DFT results

HSE06 hybrid DFT run on (100) InGaAs₂ surface [No. 115], 14.5 Å thick layer finished: ionisation energy = 5.2 eV
MACE-MPA-0 (machine-learned potential) run on Ti3TaMn2 [P4/mmm] (remark: without LO-TO splitting) finished: highest-frequency Γ mode without LO–TO splitting = 262 cm^-1
WC run on Rb4PtAs2 [C2/m] finished: density of electronic states g(E) within roughly 0.4 eV on either side of the Fermi level = 0.696 states/eV per atom
HSE06 hybrid DFT run on Ta₃Si [No. 82] (remark: doubtful: it includes the strain energy of another functional's geometry) finished: enthalpy of formation = -0.5 eV/atom [observed: Ta3Si (P42/n): formation enthalpy = -154 kJ/mol (298 K)]
r2SCAN meta-GGA run on epsilon-iron monosilicide, vanadium incorporated on the silicon sublattice, substitution level 1/16 (remark: doubtful: the cells may be in different spin or electronic states, so their differences needn't come from the stated change) finished: energy of substitution = 0.3 eV
DFT-LDA run on D022 vanadium trialuminide, silver incorporated on the vanadium sublattice (Ag_V), substitution level 1/9 finished: density of electronic states g(E) within roughly 0.4 eV on either side of the Fermi level = 0.377 states/eV per atom
WC run on MoPO₄F [No. 15] (remark: doubtful: it includes the strain energy of another functional's geometry) finished: enthalpy of formation = -2.1 eV/atom
mBEEF run on (110) RbAuC₂ surface [No. 123], 9.5 Å thick layer finished: electron affinity (EA) = 2.6 eV
BEEF-vdW run on Rb₁₀CuAuO₄Te₂ [No. 139] finished: average volume per atom = 36 Å3/atom
PBEsol+D3(BJ) run on (110) InGaAsSb surface [No. 17], 4.3 Å thick layer finished: electron affinity (EA) = 3.6 eV
DFT-LDA run on (110) double perovskite Ba₂YMoO₆ surface, 11.8 Å thick layer finished: work function = 2.7 eV
rVV10 run on SnWMoS₆ [No. 8] finished: enthalpy of formation = -0.6 eV/atom